Within r2SCAN on HSE06 geometries, a Si dopant on a B site in cubic boron nitride (charge 0, spin 1/2, about C3v symmetry, nucleus: B with 4 N at 1.54 to 1.57 Å, 2.61 Å from the atom with the most spin, mean of 6 alike) (remark: this charge is never the stable one; the cell is far too small for this state) is found to have a nuclear quadrupole coupling constant of ¹¹B of 0.52 MHz and a net spin within the atom's Voronoi cell of 0.010 electrons.